Computed values

When Ni3CuGa2 in P4/mmm is calculated with DFT-r2SCAN, the DOS at E_F is 0.47 per eV per atom. We ran DFT-r2SCAN on Ba3Ir2Ga3 in Cmcm and found that its reflectivity (450 nm) is 49 %, its reflectivity (550 nm) is 51 %, its reflectivity (633 nm) is 51 % and its reflectivity (650 nm) is 52 %.